Zn6SnO8 (Fm-3m) / DFT-r2SCAN / formation energy from the elements -1.57 eV atom⁻¹
Ba3Ga4Si2 (C2/m), (110) surface, 12.1 Å film / DFT-HSE06 / density of states within about 0.2 eV of the Fermi energy 0.389 states/eV per atom
Al2NbSr3O9 (P-3m1, trigonal), lanthanum at the strontium position (site 2 of 2), 16.7% La / DFT-HSE06 / density of states within about 0.4 eV of the Fermi energy 0.244 states/eV per atom
Ba3Al2GeSi (Imm2), (100) surface, 10.7 Å film / HISS / density of states within about 0.2 eV of the Fermi energy 0.688 states/eV per atom